First-principles data

With DFT (PBEsol), we obtain for tetragonal Y4Ga2N (001) (space group I4/mmm, #139) (7.4 Å thick) a work function of 2.9 eV. With DFT (PBEsol), we obtain for orthorhombic EuIrSn2 (001) (space group Cmcm, #63) (3.7 Å thick) a work function of 4.2 eV.